Computed values

crystal  symmetry  method  result
Ba<sub>2</sub>Pt<sub>4</sub>Zn<sub>3</sub>In  P-4m2  DFT-r2SCAN  optical absorption per unit volume of a small spherical particle in water between 400 and 700 nm 23 μm²/μm³; optical absorption per unit volume of a small spherical particle in water between 700 and 1350 nm 5.4 μm²/μm³
Tl<sub>2</sub>PuTa<sub>3</sub>O<sub>12</sub>  R-3m  DFT-HSE06  calculated direct gap E<sub>g</sub>^dir 2.44 eV
Al3RhS6  R-3  r2SCAN shifted to the HSE06 gap  calculated offset of the absorption onset above the band gap 0.26 eV; direct absorption edge (α = 10 μm⁻¹) 2.50 eV; direct contribution to the absorption coefficient at 589 nm 0.00 per μm; ideal solar conversion efficiency of a 0.5 micron thick PV cell without phonon-assisted absorption 15.8 %
CrFe<sub>14</sub>Ir  Cmmm  DFT-r2SCAN  mean Cr Bader volume 11.0 Å^3; mean Fe Bader volume 11.6 Å^3; mean Ir Bader volume 18.6 Å^3
SrMgSn  P4/nmm  DFT-r2SCAN  DOS at the Fermi level (SOC included) 0.04 per eV per atom
C<sub>11</sub>H<sub>11</sub>NO<sub>3</sub>S  P-1  r2SCAN+rVV10  C 2p orbital occupancy per atom 2.7; mean energy of the filled carbon 2p states measured from the valence band edge -5.43 eV; H 1s orbital occupancy per atom 0.7; mean energy of the filled hydrogen 1s states measured from the valence band edge -5.98 eV; O 2p orbital occupancy per atom 4.6; mean energy of the filled oxygen 2p states measured from the valence band edge -4.47 eV
Li<sub>2</sub>CdZrSe<sub>4</sub>  P2/m  r2SCAN shifted to the HSE06 gap  static index of refraction (electronic only) 2.87; electronic dielectric constant 8.23; real refractive index (589 nm) 3.39; Δn (long-wavelength limit) 0.293; birefringence at 589 nm 0.629; direct absorption edge (α = 1 μm⁻¹) 1.37 eV
La<sub>4</sub>AuZn<sub>3</sub>  P4/mmm  DFT-r2SCAN  perceptual lightness L* 83; a* (CIELAB colour) -5; b* 0.00; CIELAB chroma 5
Fe2Rh3Pt2  Cmmm  DFT-r2SCAN  largest spin magnetic moment in an atom-centered sphere 3.28 Bohr magnetons
Ca<sub>3</sub>Cu<sub>4</sub>Zn<sub>2</sub>  C2/m  DFT-r2SCAN  bare Drude plasma energy 4.96 eV; minimum unscreened ħω_p over polarizations 4.09 eV; lowest bulk plasmon energy 11.24 eV; LSPR quality factor −ε′/ε″ (λ = 633 nm) 1.0; solar absorptance of an opaque sample 28 %; luminous transmittance T<sub>lum</sub> for a 10 nm thin film 35 %
Sc<sub>2</sub>RhPt<sub>5</sub>  Pbam  DFT-r2SCAN  intraband plasma frequency 4.69 eV; square root of the mean-square Fermi velocity 3.93 ×10⁵ m/s; product of resistivity and mean free path 9.69 ×10⁻¹⁶ Ω m²; plasma frequency along the direction where it is lowest 4.36 eV; largest principal plasma frequency 4.90 eV; product of resistivity and electron mean free path along the most favourable axis 9.02 ×10⁻¹⁶ Ω m²
BaSr<sub>15</sub>  P4/mmm  DFT-r2SCAN  density 2.60 g/cc
RaTaF7  P21/m  DFT-r2SCAN  mean Ra Bader volume 27.3 Å^3; mean Ta Bader volume 8.6 Å^3; mean F Bader volume 14.5 Å^3
VRuIr<sub>6</sub>  P4/mmm  DFT-r2SCAN  calculated bandgap energy 0.00 eV
Y<sub>2</sub>InN  R-3m  DFT-r2SCAN  N 2p orbital occupancy per atom 4.1; normalized first moment of the occupied N 2p projected density of states about E<sub>F</sub> -3.63 eV
La<sub>3</sub>ZnIn  Cmcm  DFT-r2SCAN  zinc electric field gradient (V<sub>zz</sub>) -0.92 ×10²¹ V/m²; asymmetry parameter η of the Zn EFG tensor 0.04; Zn quadrupolar coupling constant C<sub>Q</sub> (absolute value) 2.73 MHz; highest zero-field quadrupole resonance frequency of the Zn nuclei 0.818 MHz; indium electric field gradient (V<sub>zz</sub>) -1.24 ×10²¹ V/m²; asymmetry parameter η of the In EFG tensor 0.20
La<sub>4</sub>As<sub>3</sub>  I-43d  r2SCAN+rVV10  La 5d orbital occupancy per atom 2.1; La 4f orbital occupancy per atom 0.2; normalized first moment of the occupied La 4f projected density of states about E<sub>F</sub> -1.90 eV; As 4s orbital occupancy per atom 1.5; normalized first moment of the occupied As 4s projected density of states about E<sub>F</sub> -10.61 eV; As 4p orbital occupancy per atom 3.7
VZn<sub>5</sub>  Cmmm  DFT-r2SCAN  mean V Bader volume 12.0 Å^3; mean Zn Bader volume 14.4 Å^3
Y<sub>2</sub>MnPt<sub>4</sub>Al<sub>3</sub>  P-4m2  DFT-r2SCAN  DOS at the Fermi level (SOC included) 0.48 per eV per atom; cohesive energy with SOC 5.38 eV per atom
Hf<sub>4</sub>MoC<sub>3</sub>N<sub>2</sub>  R-3m  DFT-r2SCAN  shortest Hf–C distance 2.23 Å; shortest Mo–C distance 2.24 Å; shortest Hf–N distance 2.31 Å
Ba<sub>7</sub>Ge(BO<sub>3</sub>)<sub>6</sub>  R-3  DFT-r2SCAN  in-plane (ab) hole effective mass 12 m0; c-axis hole effective mass 12 m0
W<sub>2</sub>TeSe<sub>3</sub>  Pm  r2SCAN+rVV10  average net Bader charge per W atom 1.04 e; average net Bader charge per Te atom -0.28 e; average net Bader charge per Se atom -0.60 e
NaTlPb<sub>2</sub>Cl<sub>6</sub>  R3  r2SCAN+rVV10  average net Bader charge per Na atom 0.89 e; average net Bader charge per Tl atom 0.75 e; average net Bader charge per Pb atom 1.34 e; average net Bader charge per Cl atom -0.72 e
C<sub>12</sub>N<sub>2</sub>F<sub>10</sub>  C2/c  r2SCAN+rVV10  N–N nearest-neighbor distance 1.27 Å; shortest C–F distance 1.32 Å; shortest C–N distance 1.39 Å
CuAlCl<sub>5</sub>  C2/c  r2SCAN+rVV10  shortest Al–Cl distance 2.11 Å; shortest Cu–Cl distance 2.30 Å
BaPt2SbAs  P21/m  DFT-r2SCAN  barium electric field gradient (V<sub>zz</sub>) -4.20 ×10²¹ V/m²; asymmetry parameter η of the Ba EFG tensor 0.32; Ba quadrupolar coupling constant C<sub>Q</sub> (absolute value) 24.0 MHz; highest zero-field quadrupole resonance frequency of the Ba nuclei 12.2 MHz; antimony electric field gradient (V<sub>zz</sub>) 6.61 ×10²¹ V/m²; asymmetry parameter η of the Sb EFG tensor 0.05
Pt3Si  P21/m  DFT-r2SCAN  Fermi-level density of states 0.35 per eV per atom
Ba<sub>2</sub>CuTi<sub>2</sub>F<sub>14</sub>  C2/c  r2SCAN+U  F 2p orbital occupancy per atom 5.6; mean energy of the filled fluorine 2p states measured from the valence band edge -2.68 eV
Nb<sub>2</sub>W<sub>3</sub>B<sub>2</sub>  C2/m  DFT-r2SCAN  perceptual lightness L* 79; a* (CIELAB colour) 1; b* 3; CIELAB chroma 3
Cs2BaNp2S7  I4/mmm  r2SCAN+rVV10  magnitude of the Np spin magnetic moment with spin-orbit coupling 2.07 Bohr magnetons
MgHfIrZn  F-43m  DFT-r2SCAN  perceptual lightness L* 67; a* (CIELAB colour) 4; b* -13; CIELAB chroma 14
NbRhZn<sub>2</sub>  F-43m  DFT-r2SCAN  elastic shear modulus 37.5 GPa; elastic modulus (E) 105 GPa; Poisson coefficient 0.40; density 9.25 g/cc; bulk modulus B 180 GPa; universal anisotropy index A^U 10